DFT results

| Formula | Method | Remark | Result |
|---|---|---|---|
| Pm-3m BaZrO3(110) on Ia-3 Mg3P2(110) | r2SCAN+rVV10 | - | ideal work of separation (W_sep) 1.91 J m⁻²; shortest nearest-neighbour distance across the interface 1.92 angstrom; interface dipole Δ -0.97 eV |
| CsS(011) deposited on hexagonal GaN(11-20) | r2SCAN+rVV10 with HSE06 band edges | - | valence-band edge of CsS above that of GaN 0.59 eV; conduction-band edge of CsS above that of GaN 0.09 eV |
| BiSe2(10-1) covered by DyCl3(001) | r2SCAN+rVV10 | - | ideal work of separation (W_sep) 0.22 J m⁻²; shortest nearest-neighbour distance across the interface 3.21 angstrom; interface dipole Δ 0.22 eV |
| Ta3Sn/SiGe(110) Schottky junction | r2SCAN | - | energy per unit interface area 0.62 J m⁻² |
| MoO3(100) covered by SrS(100) | r2SCAN+rVV10 | - | ideal work of separation (W_sep) 0.39 J m⁻²; shortest nearest-neighbour distance across the interface 2.60 angstrom; interface dipole Δ -1.75 eV |
| a-Ti0.6Hf0.4O2/4H-SiC stack | r2SCAN with hybrid band edges | a learned potential made the glass | valence band offset (barrier for holes from 4H-SiC into Ti0.6Hf0.4O2) 1.853 eV |
| V2AlC/F-terminated diamond(110) Schottky junction | r2SCAN | - | energy per unit interface area -2.48 J m⁻² |
| CuS2(100) covered by HfN(100) | r2SCAN+rVV10 | - | ideal work of separation (W_sep) 2.39 J m⁻²; shortest nearest-neighbour distance across the interface 2.44 angstrom; Φ(HfN) − Φ(CuS2) -3.14 eV |
| Au(111) on top of B-ended TiB2(0001) (aluminium diboride structure) | r2SCAN+rVV10 | - | separation work 3.00 J m⁻²; angle of contact 0 °; vertical distance across the interface 2.09 angstrom |
| Ir2Si(010) on a CdZnTe2(100) [zincblende (110)] substrate | r2SCAN+rVV10 with HSE06 band edges | this method failed a lab check: a barrier's change between two metals on one substrate | Schottky barrier to the conduction band 0.32 eV; Schottky barrier to the valence band 1.21 eV |
| a-Hf0.8Sr0.2O1.31N0.33/4H-SiC stack | r2SCAN with hybrid band edges | a learned potential made the glass; this method failed a lab check: barrier for electrons | conduction band offset (Hf0.8Sr0.2O1.31N0.33 minus 4H-SiC) 0.457 eV |
| Rh(111) on BaO-ended BaSnO3(001) (cubic perovskite structure) | r2SCAN+rVV10 with HSE06 band edges | - | Schottky barrier to the conduction band 0.19 eV |